{"compound": "Po₃SeS₅", "space_group": "P1, No. 1", "method": "SCAN", "remark": "doubtful: it includes the strain energy of another functional's geometry", "enthalpy of mixing ΔH_mix from the C2/m end members PoSe₂ and PoS₂ [meV/atom]": 2.757}